r²SCAN on HSE06 geometries gives a Mg–S defect pair (MgAl–SN) in AlN (charge +1, spin 1/2, about Cs symmetry, nucleus: N with 3 Al at 1.90 to 1.96 Å and 1 Mg at 2.12 Å, with the most spin) a ¹⁴N nuclear quadrupole coupling constant of 4.56 MHz and a spin density integrated over the atom's Voronoi cell of 0.617 electrons.

r²SCAN on HSE06 geometries predicts that an Al atom occupying a B lattice site (AlB) in h-BN (at the measured lattice, charge -1, spin 1/2, about Cs symmetry, nucleus: N with 3 B at 1.44 to 1.50 Å, 1.5 Å from the atom with the most spin) (remark: this charge is never the stable one) has a ¹⁴N nuclear quadrupole coupling constant of 0.81 MHz and a spin density integrated over the atom's Voronoi cell of 0.081 electrons.